When monoclinic MgV2O6 (C2/m) (ε_biax = -2.4% in the (010) plane) is calculated with HSE06, the theoretical min. direct gap is 4.424 eV.
We ran SCAN+rVV10 on orthorhombic Ba2Y2O5 (Ima2) (remark: doubtful: it includes the strain energy of another functional's geometry) and found that its heat of formation is -3.48 eV per atom.
When rhombohedral In2LuAlS6 (R3) is calculated with LDA, the heat of formation is -1.14 eV per atom.
We ran SOGGA11 on beta-BaHfP2O8 and found that its atomic volume is 16.8 Å³ per atom.
When orthorhombic AlCu (Cmcm) is calculated with PBEsol, the λe-ph is 0.318 and the electron mean free path at room temperature is 17.96 nm.
We ran PBEsol on hexagonal TiAs (P63/mmc) (+3% [11-20] uniaxial strain) and found that its atomic volume is 17.0 Å³ per atom.
When zinc-blende BeS (F-43m) (+1.5% biaxial strain in (110), no Poisson relaxation) is calculated with DSH, the theoretical min. direct gap is 7.126 eV.
We ran r2SCAN on monoclinic CuAgGeS2Te (Cm) (ε_biax = -1.5% in the (010) plane) and found that its theoretical energy band gap is 0.51 eV.
When trigonal ZrMoN2 (P312) is calculated with r2SCAN, the atomic volume is 11.1 Å³ per atom.
When monoclinic Cd2Si2P3As (C2) is calculated with r2SCAN, the heat of formation is -0.27 eV per atom.
We ran HSE03 on SiSn (R-3m) and found that its theoretical energy band gap is 0.00 eV.
When tetragonal Cs2KMoBrF5 (I4mm) (ε_biax = +1.5% in the (001) plane) is calculated with r2SCAN, the largest local magnetic moment (spin contribution) is 1.956 Bohr magnetons, the strain energy is 1.620 meV/atom and the average of the two in-plane principal stresses (tension taken as positive) is 0.709 GPa.
When cubic LaYCuZn (F-43m) is calculated with PBEsol+SOC, the heat of formation is -0.20 eV per atom.
When Hf3S4Se2 (Cm) is calculated with LDA, the atomic volume is 21.3 Å³ per atom.
When LaY2NC2 (P-3m1) is calculated with HSE06, the theoretical energy band gap is 0.00 eV.
When TaRhCoZn (I-4m2) (at 5 GPa) is calculated with r2SCAN, the cell length a is 3.986 Å, the lattice parameter c is 6.697 Å, the density is 12.74 g/cc, the mean NN distance is 2.603 Å, the minimum first-shell distance around Rh is 2.603 Å and the longest Rh bond length in the first coordination shell is 2.819 Å.
When trigonal NbPt2S5Se (P3m1) is calculated with LAK (remark: doubtful: it includes the strain energy of another functional's geometry), the heat of formation is -0.65 eV per atom.
When HfPdGe (Pnma) is calculated with PET-OMAD-S (machine-learned potential), the heat of formation is -0.90 eV per atom.
We ran r2SCAN on monoclinic Ga2S2Se (Cc) (remark: without LO-TO splitting) and found that its highest optical phonon frequency at Γ is 397 cm⁻¹.
We ran MACE-MPA-0 (machine-learned potential) on GdAgO (P4/nmm) and found that its VRH shear modulus G is 31.80 GPa, its Young's modulus (Voigt–Reuss–Hill average) is 82.49 GPa, its single-crystal elastic constant C11 is 117.9 GPa, its single-crystal elastic constant C12 is 60.52 GPa, its single-crystal elastic constant C13 is 39.88 GPa and its single-crystal elastic constant C33 is 99.93 GPa.
When trigonal Mg2Zn4S5Se (P3m1) is calculated with HISS, the theoretical energy band gap is 3.33 eV.
We ran PET-OMat-S (machine-learned potential) on trigonal LiInTe2 (P-3m1) (-1.5% [11-20] uniaxial strain) (remark: without LO-TO splitting) and found that its highest optical phonon frequency at Γ is 216 cm⁻¹.
We ran HSE06 on BaSr2CaSe4 (P2/m) and found that its theoretical energy band gap is 2.95 eV.
We ran LDA on cubic Sr3AlO (Pm-3m) and found that its heat of formation is -1.43 eV per atom.
We ran r2SCAN on rhombohedral Mg5SSeTe3 (R3m) (+0.8% [0001] uniaxial strain) (remark: without LO-TO splitting) and found that its highest optical phonon frequency at Γ is 368 cm⁻¹.
We ran HSE06+D3(BJ) on trigonal Pt3S2Se2Te2 (P3m1) (remark: doubtful: it relaxed to a cell whose proportions differ from the given one's by over 8%) and found that its theoretical energy band gap is 0.00 eV.
When Tl2PtBr2Cl4 (I4/mmm) is calculated with WC, the electron effective mass m* is 0.46 m₀.
We ran r2SCAN on tetragonal TiCo2Al3 (P4/mmm) and found that its atomic volume is 12.8 Å³ per atom.
We ran MEAM (force field) on tetragonal FePd (I41/amd) and found that its lowest ω_opt(Γ) (< 0 if imaginary) is 136.4 cm⁻¹.
When beta-NaFeO2-type MgSiN2 (+1.6% biaxial strain in (001), no Poisson relaxation) is calculated with r2SCAN, the lowest ω_opt(Γ) (< 0 if imaginary) is 226.2 cm⁻¹, the mean clamped-ion dielectric constant is 4.115 and the long-wavelength index of refraction (isotropic average) is 2.029.
We ran PBEsol on monoclinic CsLiCdO2 (C2/m) and found that its electron effective mass m* is 0.33 m₀.
We ran HSE12s on rhombohedral Zr2BTe (R-3m) and found that its theoretical energy band gap is 0.00 eV.